Simulation summary

β-silicon nitride in P6_3/m, Al_Si-C_N complex, charge 0, on the N site with 3 Si at 1.73 Å, atom: Al with 3 N at 1.82 Å and 1 C at 1.98 Å, part of the defect
functional: r²SCAN
net Bader charge on Al in the ground state: 2.40 e

bare Si(100), with buckled dimers (p(2×2)), Al atom (in C4H10Al; bonded to 2 C, and to 2 Si of the surface) of reacted AlEt3 (split into C4H10Al (on Si) and C2H5 (on Si)), coverage 0.85 per nm²
functional: r²SCAN on r²SCAN+rVV10 geometries
remark: other products may be lower
Al Bader charge (ground state): 2.08 e
Bader charge on core-ionised Al, counting the hole's positive charge: 1.41 e
extra electrons in the adsorbate's Bader volumes with the core hole relative to the ground state (overestimate of charge transfer): 1.15